Calculated properties

Calculations on cubic LiTaF6 (Fm-3m) with HSE06 yield a theoretical min. direct gap of 8.477 eV.

With SOGGA, we obtain for tetragonal MgMnP (P4/nmm) an average volume per atom of 14 Å3/atom.